HSE06 on r2SCAN geometries run on ZnO (P63mc) with Re on 2.78% of the Zn sites (1.2×10²¹ cm⁻³), periodic array of neutral dopants, at the undoped r2SCAN lattice, site symmetry 1, no spin-orbit coupling (remark: not checked against measurements; another form is close in energy, and other methods may prefer it) finished: computed mean energy of the second-lowest majority-spin Re d level in the gap (above the valence band edge) = 1.40 eV, computed bottom of the second-lowest majority-spin Re d level in the gap (above the valence band edge) = 1.18 eV, computed top of the second-lowest majority-spin Re d level in the gap (above the valence band edge) = 1.71 eV, filling of the second-lowest majority-spin Re d level in the gap = 100 %, share on Re of the second-lowest majority-spin Re d level in the gap = 56 %